CoCu (P6̄m2, No. 187) by MEAM (force field) (remark: without LO-TO splitting) → highest-frequency Γ mode without LO–TO splitting 230 cm⁻¹
YB₆ (Pm3̄m, No. 221), point defect La_Y, 1-in-8 replacement by MACE-MPA-0 (machine-learned potential) → energy of substitution -1.1 eV
Pb₆S₅Se (C2/m, No. 12) by PET-OMat-S (machine-learned potential) → B_0 49 GPa
Ta6SnSb (Pm-3) by PBE → highest Γ-point phonon frequency of the simulation cell 192.1 cm⁻¹, ΔH_mix relative to Ta₃Sb (Pm3̄n) and Ta₃Sn (Pm3̄n) -4.700 meV atom⁻¹
ordered Cd₀.₄Zn₀.₆S (Cm, No. 8) by PBEsol → computed largest E_g near the Fermi energy 1.367 eV, computed E_LUMO − E_HOMO 1.367 eV
GeSiO4 (Cmmm), (010) surface, 6.2 Å film by PBE → surface energy 0.7 J/m^2
FeCo₂ (P3̄m1, No. 164), (0001) surface plane, 18.2-Å-thick slab by MEAM (force field) → surface energy 1.9 J/m^2
IrPd (R-3m), (11-20) surface, 9.5 Å film by PBEsol → surface energy 2.6 J/m^2